Simulation summary

Calculations on an O atom (neighbours Ga at 1.80 Å (which has 4 O), Ga at 1.92 Å (5 O), In at 2.10 Å (5 O); 2.4 Å from the defect) at an O vacancy holding one H (charge -1; as H on metal; the missing O was bonded to 1 In and 2 Ga; nearest metals Ga at 1.6 Å, In at 1.7 Å, Ga at 2.2 Å, Ga at 3.3 Å and In at 3.4 Å) in indium gallium oxide (amorphous, 1 In per 5 Ga) with r²SCAN (remark: such values missed their lab check; a learned potential made the glass; metals trap two of the electrons, and in HSE06 such forms are almost never as stable as charge +1; includes a lasting rearrangement of the glass) yield a quadrupole coupling C_Q of ¹⁷O of 5.16 MHz and a field-gradient asymmetry η of 0.84.
Calculations on an O atom (bonded to 1 In and 2 Ga; 3.12 Å from the defect) at interstitial H (charge +1; as a hydroxyl; nearest metals Ga at 2.4 Å, Ga at 2.7 Å, Ga at 2.7 Å, Ga at 3.4 Å and In at 3.5 Å) in amorphous indium gallium zinc oxide with an atomic ratio of In:Ga:Zn = 2:3:1 with LAK on r2SCAN geometries (remark: such values missed their lab check; a learned potential made the glass; the sign means little, as η is near 1) yield a quadrupole coupling C_Q of ¹⁷O of 3.29 MHz.
Calculations on an O atom (bonded to 1 In and 2 Ga; 2.92 Å from the defect) at interstitial H (charge +1; as a hydroxyl; nearest metals In at 2.5 Å, In at 2.7 Å, In at 2.9 Å, In at 3.2 Å and In at 3.3 Å) in indium gallium oxide (amorphous, 3 In per 1 Ga) with r²SCAN (remark: such values missed their lab check; a learned potential made the glass) yield a quadrupole coupling C_Q of ¹⁷O of 5.87 MHz and a field-gradient asymmetry η of 0.17.
Calculations on an O atom (bonded to 3 Ga at 1.85 to 1.95 Å) in amorphous In-Ga oxide (In:Ga = 1:2) (defect-free, quenched sample 3) with HSE06 on r2SCAN geometries (remark: such values missed their lab check; a learned potential made the glass) yield a quadrupole coupling C_Q of ¹⁷O of 6.20 MHz.
With r²SCAN, we obtain for an O atom (bonded to 2 In and 1 Ga; 3.97 Å from the defect) at interstitial H (charge -1; as H on metal; nearest metals In at 1.9 Å, In at 1.9 Å, Zn at 2.3 Å, In at 2.7 Å and Ga at 3.3 Å) in amorphous indium gallium zinc oxide with an atomic ratio of In:Ga:Zn = 3:2:1 (remark: such values missed their lab check; a learned potential made the glass; usually not the lowest form at this charge) a quadrupole coupling C_Q of ¹⁷O of 5.97 MHz and a field-gradient asymmetry η of 0.34.
Calculations on an O atom (bonded to 1 Ga and 2 Zn; 2.90 Å from the defect) at interstitial H (charge -1; as a hydroxyl; nearest metals Ga at 2.5 Å, Zn at 2.5 Å, Zn at 2.5 Å, Zn at 2.6 Å and Ga at 2.7 Å) in gallium zinc oxide (amorphous, 2 Ga per 1 Zn) with LAK on r2SCAN geometries (remark: such values missed their lab check; a learned potential made the glass; metals trap two of the electrons; includes a lasting rearrangement of the glass) yield a quadrupole coupling C_Q of ¹⁷O of 3.87 MHz.
Calculations on an O atom (bonded to 3 Ga; 3.81 Å from the defect) at interstitial H (charge -1; as a hydroxyl; nearest metals Ga at 2.5 Å, Zn at 2.6 Å, Zn at 2.7 Å, Zn at 2.8 Å and Ga at 2.8 Å) in amorphous Ga-Zn oxide (Ga:Zn = 1:2) with LAK on r2SCAN geometries (remark: such values missed their lab check; a learned potential made the glass; metals trap two of the electrons, and in HSE06 such forms are almost never as stable as charge +1) yield a quadrupole coupling C_Q of ¹⁷O of 5.38 MHz.
Calculations on an O atom (bonded to 1 In and 3 Zn; 3.78 Å from the defect) at an O vacancy holding two H (charge +2; as one H on metal and a hydroxyl; the missing O was bonded to 3 In and 1 Zn; nearest metals Zn at 1.7 Å, In at 2.0 Å, In at 2.6 Å, In at 3.0 Å and In at 3.6 Å) in indium zinc oxide (amorphous, 1 In per 3 Zn) with LAK on r2SCAN geometries (remark: such values missed their lab check; a learned potential made the glass) yield a quadrupole coupling C_Q of ¹⁷O of 1.76 MHz.